DFT-r2SCAN predicts that CoGaSn in Ima2 has a density of electronic states g(E) within roughly 0.4 eV on either side of the Fermi level of 0.682 states/eV per atom. BLYP predicts that AsBi2Se in R-3m has a density of electronic states g(E) within roughly 0.4 eV on either side of the Fermi level of 0.535 states/eV per atom.